Simulation summary

With WC, we obtain for Ti2CoPtNi2Zn2 (space group C222, #21) (remark: doubtful: it includes the strain energy of another functional's geometry) an E_mix (ref. TiPtNiZn and TiCoNiZn, both I-4m2) of 13.29 meV per atom.